Crystal  System  Theory  Remark  Optical permittivity perpendicular to c  Optical permittivity along c
Ca-Zr co-doped wurtzite AlN with 8.33% Ca and 8.33% Zr on the cation sites  (0001) film, equibiaxial strain +3%, one SQS realization, cell contents Al40Ca4Zr4N48  LDA  the same calculation in r2SCAN+rVV10 missed its lab check  5.10  5.37